* the 180° domain wall on (100) in polar orthorhombic (Pca21) Hf0.5Zr0.5O2, with the tetragonal pattern reversed and the polar layers shifted by half a cell, cations ordered in planes that alternate along c: r2SCAN+rVV10 (remark: not checked against measurements; the cell's two walls differ) wall energy 820.5 mJ/m², barrier for the whole wall to move one step (with oxygen staying in its cation tetrahedron) 285.6 mJ/m², field that removes the barrier for the whole wall to move at 0 K (with oxygen staying in its cation tetrahedron) 24 MV/cm
* tetragonal lead titanate [P4mm], silicon substitutional on lead (Si(Pb)): r²SCAN (remark: a lower state may be missing) unpaired electrons (charge +1) 1, unpaired electrons (charge 0) 0.0, local moment on the Si atom (charge +1, in its PAW sphere) 0.28 μB
* aluminum nitride, complex of the hydrogen interstitial and a nitrogen self-interstitial (H(i)–N(i)), charge 0, C1 symmetry, local vibrational mode: the highest of 4, mainly a stretch of N-H: RPBE at r2SCAN's lattice harmonic wavenumber 3191 cm-1
* gaseous RhCl(cod), cod: 1,5-cyclooctadiene: PBE0-D3(BJ) Rh-Cl distance (centre to ligand) 2.269 Å, shortest Rh-C distance (centre to ligand) 2.048 Å, longest Rh-C distance (centre to ligand) 2.118 Å, intrinsic atomic orbital charge on the central Rh 0.58 e, Bader charge on the central Rh 0.53 e
* isolated Sn adatom on an unsupported GaS monolayer: HSE06 (remark: not checked against measurements) binding energy of the free neutral atom to the sheet (positive if bound) 0.48 eV
* gaseous Ge(NHMe)4, name: tetrakis(methylamino)germane: ωB97M-V without VV10//ωB97X-D3(BJ) (remark: not checked against measurements) mean static electronic polarizability 16.9 Å³
* pristine (100) surface of TiC, reaction HfCl4 → HfCl3* + Cl*, 1.21 nm² surface unit cell: RPBE//r2SCAN+rVV10 (remark: r2SCAN+rVV10 missed its lab check on barriers) activation barrier (from the adsorbed state) 1.40 eV, transition-state energy (relative to the separated reactants) 0.64 eV
* Al(C2H5)3 adsorbate on the Al termination of θ-CuAl2(001) with an existing adlayer of 6.2 C2H5 per nm², 1.46 nm² surface supercell: r2SCAN+rVV10//rev-vdW-DF2 (remark: the same calculation in rev-vdW-DF2 missed its lab check on clean surfaces; the surface itself rearranges) adsorption energy (negative if bound) -0.65 eV